First-principles data

Crystal  System  Theory  Remark  Result
silanol-terminated SiO<sub>2</sub>(101) in the α-cristobalite structure, α<sub>OH</sub> = 4.9 OH/nm² (single silanols only)  reaction O-Ni(C5H5)* + H2O → O-Ni(OH)* + CpH (co-reactant's ligand exchange; following O-H* + NiCp2 → O-Ni(C5H5)* + CpH; the grafted Ni is bonded to one O of the surface), cell cross-section 1.63 nm² parallel to the surface  HSE06-D3(BJ)//r²SCAN+rVV10  not checked against measurements  E<sub>ads</sub> before reaction (negative = bound) -0.79 eV; reaction energy with both reactants and products at infinite separation 0.64 eV; product-complex energy relative to the separated reactants (products adsorbed, not yet desorbed) 0.18 eV; energy needed to release the adsorbed product into the gas phase 0.45 eV
otherwise clean GaP(001)-2×4 with mixed dimers  reaction AsH2C(CH3)3(g) + Cl* → AsHC(CH3)3* + HCl(g) (exchange with a surface group; the molecule's H atom bonds to the surface group's Cl atom, and the rest of the molecule stays on the surface) at a surface Ga atom, hydrogen attached to an adjacent phosphorus atom, in-plane cell area 2.36 nm²  HSE06-D3(BJ)//r²SCAN+rVV10  not checked against measurements  adsorption energy E<sub>ads</sub> of the reactant (negative = exothermic) -1.27 eV; E<sub>rxn</sub> (non-interacting reactants to non-interacting products) 0.13 eV; reaction energy ΔE from non-interacting reactants to adsorbed products, desorption not included -0.34 eV; energy change on desorption of the product molecule (adsorbed → gas) 0.47 eV
adsorbate-free GaSb(110)  etch step *GaF + HF(g) → *GaF-F + H (on 1 Sb), where F is shared with Ga (HF splitting its H-F bond; once the site has reacted with 1 HF), computational cell spanning 1.58 nm² in the surface plane  RPBE//r²SCAN+rVV10  not checked against measurements  adsorption energy E<sub>ads</sub> before reaction (negative = exothermic) -0.35 eV; ΔE<sub>rxn</sub> from isolated reactants to product 0.07 eV
hydroxylated m-HfO<sub>2</sub>(-111) with 2.3 terminal and 2.3 bridging OH groups per nm²  reaction O-H* + Ga(NMe2)3 → O-Ga(NMe2)2* + HNMe2 (first ligand exchange), cell cross-section 1.31 nm² parallel to the surface  r²SCAN+rVV10  not checked against measurements; the reference surface relaxed to a lower form; the surface rearranged as it relaxed  E<sub>ads</sub> before reaction (negative = bound) -3.21 eV; reaction energy with both reactants and products at infinite separation -2.91 eV; product-complex energy relative to the separated reactants (products adsorbed, not yet desorbed) -3.74 eV; energy needed to release the adsorbed product into the gas phase 0.83 eV
amorphous InGaZnO<sub>4</sub> with a surface OH concentration of 6.9 per nm²  reaction O-Hf(NEtMe)3* + H2O → O-Hf(NEtMe)2(OH)* + HNEtMe (co-reactant's ligand exchange; following O-H* + Hf(NEtMe)4 → O-Hf(NEtMe)3* + HNEtMe; the grafted Hf is bonded to two O of the surface), cell cross-section 1.16 nm² parallel to the surface  rev-vdW-DF2//r²SCAN+rVV10  not checked against measurements; one patch of a glass that a learned potential made; the reference surface relaxed to a lower form  E<sub>ads</sub> before reaction (negative = bound) -0.85 eV; reaction energy with both reactants and products at infinite separation -0.30 eV; best-site reaction energy including product desorption, from separated reactants to separated products (best of the sites found) -0.80 eV; product-complex energy relative to the separated reactants (products adsorbed, not yet desorbed) -1.16 eV; energy needed to release the adsorbed product into the gas phase 0.86 eV
fluorinated bixbyite In2O3(111), with 3.4 F per nm²  ligand transfer F* + HI → I* + HF, which hands I to a top In atom (originally bonded to 3 O and 3 F), 1.78 nm² cell  ωB97M-V//r²SCAN+rVV10  not checked against measurements; the reagent may bind far more strongly at the surface's O  E<sub>ads</sub> before reaction (negative = bound) -0.29 eV
Si(110):H (1 H per top Si)  etch step (*Si)(*SiH)2Si(OH) + HF(g) → (*SiH)2SiF(OH) + *SiH (HF breaking the Si-Si back bond), computational cell spanning 1.25 nm² in the surface plane  rev-vdW-DF2//r²SCAN+rVV10  not checked against measurements  adsorption energy E<sub>ads</sub> before reaction (negative = exothermic) -0.43 eV; ΔE<sub>rxn</sub> from isolated reactants to product -0.85 eV
H-passivated Ge(110)  reaction Si(SiH3)4(g) + H* → Si(SiH3)3* + SiH4(g) (exchange with a surface group; the two bonds swap partners) at a surface Ge atom, cell cross-section 1.36 nm² parallel to the surface  RPBE//r²SCAN+rVV10  not checked against measurements  E<sub>ads</sub> before reaction (negative = bound) 0.24 eV; reaction energy with both reactants and products at infinite separation 0.34 eV
uncovered Al(111) surface  reaction AlHMe2 → AlMe2* + H* (dissociative adsorption), cell cross-section 1.10 nm² parallel to the surface  r²SCAN+rVV10  not checked against measurements  E<sub>ads</sub> before reaction (negative = bound) -1.23 eV; energy of reaction, from isolated reactants to product -0.58 eV
β-Si<sub>3</sub>N<sub>4</sub>(0001) slab capped with 6.0 NH<sub>2</sub>/nm² and 6.0 NH/nm²  etch step (*N)2(*NH)Si(CF3) + HCl(g) → (*N)2(*NH)SiCl + CHF3(g) (HCl replacing CF3), computational cell spanning 1.50 nm² in the surface plane  HSE06-D3(BJ)//r²SCAN+rVV10  not checked against measurements; a proton is already shared or passed in the adsorbed state  adsorption energy E<sub>ads</sub> before reaction (negative = exothermic) -1.10 eV
4H-SiC(0001), with one H on each top Si atom  reaction Si-H* + ZnEt2 → Si-ZnEt* + C2H6 (ligand exchange on a hydrogen-ended surface), 0.98 nm² cell  RPBE//r²SCAN+rVV10  not checked against measurements; on the hexagonally stacked one of this polytype's two terraces  adsorption energy E<sub>ads</sub> of the reactant (negative = exothermic) 0.24 eV; E<sub>rxn</sub> (non-interacting reactants to non-interacting products) -0.55 eV; reaction energy ΔE from non-interacting reactants to adsorbed products, desorption not included -0.31 eV; energy change on desorption of the product molecule (adsorbed → gas) -0.25 eV
bare RuAl(110)  etch step CF4(g) → CF3 (on 2 Ru) + F (on 1 Al and 1 Ru) (CF4 breaking its C-F bond), 1.00 nm² cell  r²SCAN+rVV10  not checked against measurements; r2SCAN+rVV10's magnetism here may be an artefact  E<sub>ads</sub> before reaction (negative = bound) -0.23 eV
hydroxylated β-Ga<sub>2</sub>O<sub>3</sub>(010) surface (5.8 terminal OH nm⁻², 5.8 bridging OH nm⁻²)  reaction OH* + tBuOH → OtBu* + H2O (surface group's replacement), cell cross-section 1.37 nm² parallel to the surface  r²SCAN+rVV10  not checked against measurements  E<sub>ads</sub> before reaction (negative = bound) -1.11 eV; reaction energy with both reactants and products at infinite separation -0.10 eV; best-site reaction energy including product desorption, from separated reactants to separated products (best of the sites found) -0.18 eV; product-complex energy relative to the separated reactants (products adsorbed, not yet desorbed) -0.97 eV; energy needed to release the adsorbed product into the gas phase 0.87 eV
adsorbate-free MgO(100)  ligand transfer O* + CH3COCl → O-CO(CH3)* + Cl*, which hands Cl to a top Mg atom (originally bonded to 5 O), simulation cell with a 1.41 nm² cross-section parallel to the surface  RPBE//r²SCAN+rVV10  not checked against measurements  E<sub>ads</sub> before reaction (negative = bound) 0.27 eV; reaction energy referenced to the separated reactants -0.45 eV
5-fold site of α-AlF<sub>3</sub>(01-12)  ligand transfer F* + TiCl4 → Cl* + TiFCl3, which hands Cl to a top Al atom (originally bonded to 5 F; already with 1 Cl in place of as many F), simulation cell with a 1.92 nm² cross-section parallel to the surface  RPBE//r²SCAN+rVV10  not checked against measurements  E<sub>ads</sub> before reaction (negative = bound) 0.07 eV
hydroxylated α-Al<sub>2</sub>O<sub>3</sub>(0001) (15.3 bridging OH nm⁻²)  reaction O-H* + P(NMe2)3 → O-P(NMe2)2* + HNMe2 (first ligand exchange), calculated in a cell of 1.37 square nanometers  HSE06-D3(BJ)//r²SCAN+rVV10  not checked against measurements  adsorption energy E<sub>ads</sub> of the reactant (negative = exothermic) -0.97 eV; E<sub>rxn</sub> (non-interacting reactants to non-interacting products) -0.63 eV; reaction energy ΔE from non-interacting reactants to adsorbed products, desorption not included -1.19 eV; energy change on desorption of the product molecule (adsorbed → gas) 0.56 eV
(100) surface of β-ZrF<sub>4</sub> with one ZrF<sub>4</sub> unit added  ligand transfer F* + SnCl4 → Cl* + SnFCl3, which hands Cl to the added Zr atom (originally bonded to 6 F), simulation cell with a 1.54 nm² cross-section parallel to the surface  ωB97M-V//r²SCAN+rVV10  not checked against measurements  E<sub>ads</sub> before reaction (negative = bound) -0.83 eV; energy of the separated products relative to the separated reactants 0.65 eV; final-state energy before desorption, relative to the separated reactants -0.56 eV; energy of the desorbed gaseous product relative to its adsorbed state 1.21 eV
Si<sub>0.5</sub>Ge<sub>0.5</sub>(100) with mixed Si-OH/Ge-H dimer termination, on alternate sides of the row  etch step (*GeH)(*Si)2Si(OH) + HF(g) → (*GeH)(*Si)SiF(OH) + *SiH (HF breaking the Si-Si back bond), initial Si coordination: O at 1.66, Si at 2.35, Si at 2.37, Ge at 2.47 Å, lateral cell area 1.22 nm²  ωB97M-V//r²SCAN+rVV10  not checked against measurements; one random arrangement of the alloy  E<sub>ads</sub> before reaction (negative = bound) -0.65 eV; reaction energy referenced to the separated reactants -1.10 eV
HfF4(100)  ligand transfer F* + GaCl3 → Cl* + GaFCl2, which hands Cl to a top Hf atom (originally bonded to 6 F), 1.52 nm² cell  HSE06-D3(BJ)//r²SCAN+rVV10  not checked against measurements  E<sub>ads</sub> before reaction (negative = bound) -1.26 eV; energy of the separated products relative to the separated reactants 0.57 eV; final-state energy before desorption, relative to the separated reactants -0.89 eV; energy of the desorbed gaseous product relative to its adsorbed state 1.47 eV
NiCl<sub>2</sub> (10-14) surface  ligand transfer Cl* + Sn(acac)2 → acac* + SnCl(acac), which hands acac to a top Ni atom (originally bonded to 5 Cl), simulation cell with a 1.44 nm² cross-section parallel to the surface  ωB97M-V//r²SCAN+rVV10  not checked against measurements; crowded by its periodic images  E<sub>ads</sub> before reaction (negative = bound) -1.70 eV
uncovered (110) surface of SnO<sub>2</sub> in the rutile structure  ligand transfer O* + PF5 → O-PF4* + F*, which hands F to a top Sn atom (originally bonded to 5 O), simulation cell with a 1.29 nm² cross-section parallel to the surface  HSE06-D3(BJ)//r²SCAN+rVV10  not checked against measurements; sensitive to the slab's thickness  E<sub>ads</sub> before reaction (negative = bound) -1.70 eV; reaction energy referenced to the separated reactants -1.77 eV
hydroxylated monoclinic ZrO<sub>2</sub> (-111) with a bridging OH density of 4.5 nm⁻²  reaction O-AlEt2* + H2O → O-AlEt(OH)* + C2H6 (co-reactant's ligand exchange; following O-H* + AlEt3 → O-AlEt2* + C2H6; the grafted Al is bonded to two O of the surface), calculated in a cell of 1.33 square nanometers  r²SCAN+rVV10  not checked against measurements  adsorption energy E<sub>ads</sub> of the reactant (negative = exothermic) -1.40 eV; final-state energy with the by-product desorbed, referenced to the isolated reactants (best site found) -2.34 eV
AlN (10-10) surface, NH<sub>2</sub>:Al = 1:1 and H:N = 1:1 in the top layer, NH<sub>2</sub> on Al and H on N  reaction N-AlMe2* + NH2 → N-AlMe(NH2)* + Me (ligand's substitution by a radical; following N-H* + AlMe3 → N-AlMe2* + CH4; the grafted Al is bonded to one N and one NH2 of the surface), cell cross-section 0.93 nm² parallel to the surface  ωB97M-V//r²SCAN+rVV10  not checked against measurements  E<sub>ads</sub> before reaction (negative = bound) -0.33 eV; reaction energy with both reactants and products at infinite separation -1.21 eV; product-complex energy relative to the separated reactants (products adsorbed, not yet desorbed) -1.42 eV; energy needed to release the adsorbed product into the gas phase 0.21 eV
diamond(100)-(2×1), with one F on each dimer atom  etch step (*C)2CF2 + H(g) → (*C)CHF2 + *C• (H• breaking the C-C back bond; once the site has reacted with 1 F2), 1.01 nm² cell  r²SCAN+rVV10  not checked against measurements  E<sub>ads</sub> before reaction (negative = bound) -0.05 eV; reaction energy referenced to the separated reactants -2.26 eV; ΔE (separated reactants → product, best site) -2.94 eV